Li5Sr2Ag5 (No. 47); DFT (r2SCAN); R at λ = 450 nm 75 %; R at λ = 550 nm 80 %; R at λ = 633 nm 81 %; R at λ = 650 nm 82 %